* bare Mo(110) versus dried amorphous SiO2, with strained, exposed Si and 1.4 free OH per nm², initial uptake of MoO2Cl2 after the inhibitor (dimethylamino)trimethylsilane (100 Pa; a full layer wherever it stays), partial pressure of the precursor: 10 Pa: transition-state theory on optB88-vdW//r2SCAN+rVV10 (no better than guessing on published processes) (remark: r2SCAN+rVV10 missed its lab check on sticking probabilities; first steps on ideal surfaces, not a film's selectivity; one patch of a glass that a learned potential made; the slab has a lower form; this approach missed its lab check on selectivity; uptake on Mo(110) may be too high) log10 of the uptake rate on Mo(110) over that on dried SiO2 (250 °C) 4.9